We ran PBEsol on the (11-20) surface of MgLaPt4Al2 (space group R-3m) (8.6 Å film) and found that its WF is 4.2 eV.

We ran HSE06 on a thin (11-20)-oriented layer of VTiC2 (thickness: approx. 7 Å, indexing: ordered cell, substitution: Ta for outermost V) and found that its WF is 3.8 eV.

We ran HSE06 on the (10-10) facet of SnNi2Zr (space group No. 194) (7.3-Å-thick slab) and found that its WF is 3.8 eV.

When the (100) surface of PtZn3 (space group I4/mmm) (5.7 Å film) is calculated with AM05, the WF is 3.7 eV.

We ran PBEsol on the (11-20) facet of FePdTe2 (space group No. 164) (8.0-Å-thick slab) and found that its WF is 4.4 eV.

When the (111) surface of Pt3In8Ga (space group Pm-3m) (11.1 Å film) is calculated with HSE06, the WF is 4.1 eV.

When a thin (100)-oriented layer of Nb2ZrC2 (thickness: approx. 10 Å, indexing: ordered cell, substitution: B for outermost C) is calculated with PBEsol, the WF is 4.1 eV.

We ran r2SCAN on the (11-20) facet of ZrHf2C2N (space group No. 164) (8.1-Å-thick slab) and found that its WF is 3.3 eV.

When a thin (100)-oriented layer of Sn2ZnY (≈9 Å thick, Sn → Ge substitution at the outermost Sn sites) is calculated with r2SCAN, the WF is 3.9 eV.

We ran HSE12s on a freestanding sheet of CaC12 (space group No. 191) (N = 2 layers) and found that its WF is 3.5 eV.

We ran r2SCAN on the (100) surface of LaRu2Si2N (space group I4/mmm) (8.1 Å film) and found that its WF is 4.3 eV.

When a freestanding sheet of SnGeTe3 is calculated with r2SCAN, the WF is 5.0 eV.